Calculated properties

According to DFT-r2SCAN, an O atom (bonded to 1 In, 1 Ga and 2 Zn; 3.00 Å from the defect) at interstitial H (charge +1; as a hydroxyl; nearest metals Ga at 2.4 Å, Zn at 2.5 Å, In at 2.7 Å, Ga at 2.8 Å and In at 3.1 Å) in amorphous InGaZnO₄ (remark: not checked against measurements; a learned potential made the glass; without the cell's charged background, about 0.2 eV higher per unit of positive charge; with the core hole its sign may differ) has an O 1s binding energy shift in the initial-state approximation, relative to the O mean in the pristine film of 0.12 eV and an initial-state O 1s core-level binding energy shift relative to the same atom in the defect-free structure of 0.09 eV. According to DFT-r2SCAN, an O atom (bonded to 1 In and 3 Zn; 3.02 Å from the defect) at an O vacancy (charge 0; the missing O was bonded to 1 In, 1 Ga and 2 Zn; nearest metals Ga at 1.7 Å, In at 1.9 Å, Zn at 2.4 Å, Zn at 2.9 Å and Zn at 2.9 Å) in amorphous 3:1:2 indium-gallium-zinc oxide (remark: not checked against measurements; a learned potential made the glass; includes a lasting rearrangement of the glass; with the core hole its sign may differ) has an O 1s binding energy shift in the initial-state approximation, relative to the O mean in the pristine film of 0.46 eV and an initial-state O 1s core-level binding energy shift relative to the same atom in the defect-free structure of 0.29 eV.